According to HSE, a (001)-oriented surface of AgCuIn₂Se₄ (I-4, no. 82) (terminated by half a plane of Se over CuIn, from the bulk band edges) has an EA of 4.35 eV.
According to HSE, a (110)-oriented surface of thortveitite-type In₂Si₂O₇ (terminated by 2 O over In, from the bulk band edges) has an EA of 3.89 eV.
At the RPA+ on HSE06's orbitals level, Ca migration by the vacancy mechanism in CaF2 (fluorite-type, charge -2) (remark: not checked against measurements) shows a migration barrier for a nearest-neighbor hop of 3.85 Å of 2.29 eV.
At the r2SCAN+U level, a random substitutional alloy of Gd₀.₈₇₅Y₀.₁₂₅VO₃ (Pnma, no. 62) shows a cell volume per atom of 11.5 Å³/atom.
According to r2SCAN with HSE06 band edges, substitutional vanadium on the aluminum site in Ca₃Al₂As₄ (C2/c, no. 15) (in the growth that favours it most) has a formation energy in the +2 charge state with the Fermi level at the valence band maximum of 0.48 eV, a formation energy in the +1 charge state with the Fermi level at the valence band maximum of 0.35 eV, a formation energy in the 0 charge state with the Fermi level at the valence band maximum of 0.54 eV, a formation energy in the -1 charge state with the Fermi level at the valence band maximum of 1.59 eV, a formation energy in the -2 charge state with the Fermi level at the valence band maximum of 3.16 eV and a formation energy in the -3 charge state with the Fermi level at the valence band maximum of 5.04 eV.
According to r²SCAN, a random substitutional alloy of NbN₀.₅S₀.₅ (P-6m2, no. 187) has a cell volume per atom of 13.3 Å³/atom.
According to r²SCAN, a (001)-oriented surface of Ca₇In₃O₂ (Cmmm, no. 65) (terminated by Ca₂In₃ over Ca₅O₂) has an electron work function of 3.42 eV.
At the r²SCAN level, a (0001)-oriented surface of LuAgPb (P-62m, no. 189) (terminated by Ag₃Pb₂ over Lu₃Pb and, on the other side, terminated by Lu₃Pb over Ag₃Pb₂) shows an avg. surface energy γs of 1.18 J/m² and a half the trace of the mean surface stress tensor (tensile positive) of 1.6 N/m.
At the HSE level, the (001) surface of Si2BP (I-42d) (ending in BP over 2 Si, from the bulk band edges) shows an EA of 4.44 eV.
At the HSE level, InS (P6₃/mmc, no. 194) shows a computed monolayer band gap of 2.76 eV.
At the r2SCAN+U+rVV10 level, a (0001)-oriented surface of Rb₃V₂Br₉ (P6₃/mmc, no. 194) (terminated by Rb over 3 Br) shows a computed energy gap at the surface of 0.93 eV.
At the r²SCAN level, a (112)-oriented surface of antipolar orthorhombic ZrO₂ (terminated by O over 2 O, from the bulk band edges) shows an E_vac − E_VBM of 7.08 eV.
At the r2SCAN with HSE06 band edges level, La on Sr's site in Sr2TiO3F2 (P4/nmm) (site 2c at 0.25 0.25 0.4) (remark: further charges may be stable) shows a number of unpaired electrons in the +1 charge state of 0.00 and a number of unpaired electrons in the 0 charge state of 1.
At the r2SCAN with HSE06 band edges level, interstitial oxygen (Oᵢ) in Bi₂Si₃O₉ (P6₃/m, no. 176) (remark: further charges may be stable) shows a zero-phonon transition energy for electron capture by the q = -1 defect of 2.40 eV, a structural relaxation energy after a defect of charge -1 captures an electron of 1.85 eV, an average vibrational quantum for electron capture by a centre of charge -1 of 73 meV and a classical NMP barrier (e⁻ capture, initial charge state -1) of 0.04 eV.
According to r2SCAN with HSE06 band edges, substitutional zirconium on the samarium site (Zr_Sm) in ν-SmBO₃ (site 2i at 0.44 0.22 0.81, in the growth that favours it most) has a formation energy in the +1 charge state with the Fermi level at the valence band maximum of -3.21 eV, a formation energy in the 0 charge state with the Fermi level at the valence band maximum of 1.78 eV, a formation energy in the -2 charge state with the Fermi level at the valence band maximum of 13.80 eV and a formation energy in the -3 charge state with the Fermi level at the valence band maximum of 19.83 eV.
At the r²SCAN level, a (100)-oriented surface of orthorhombic SrPbO₃ (terminated by 2 O over SrO, from the bulk band edges) shows an EA of 5.66 eV.